Simulation summary

Al<sub>2</sub>Ta<sub>3</sub>C (100) surface (P4<sub>1</sub>32), outermost layer a half-occupied layer of TaC, subsurface Al | r2SCAN meta-GGA | surface relaxation Δz of the outer Ta atoms (relative to the slab center, outward positive) -0.28 Å | surface relaxation Δz of the outer C atoms (relative to the slab center, outward positive) -0.71 Å
MgSr<sub>2</sub>BaSi<sub>2</sub>O<sub>8</sub> (P-3m1), point defect Eu<sub>Sr</sub>, at the allowed chemical potentials that minimize its formation energy | r2SCAN with HSE06 band edges (remark: Its formation energy is below zero at every Fermi level, so either the crystal takes up this defect in bulk, or a competing phase that would limit it isn't listed) | defect formation energy at the valence band maximum (q = +1) -2.84 eV | defect formation energy at the valence band maximum (q = 0) -0.17 eV